{"compound": "MgCrVO4", "space_group": "P4122", "method": "r2SCAN+U", "crystallographic density Dx [g/cm3]": 4.31, "energy relative to competing phases [meV per atom]": 3}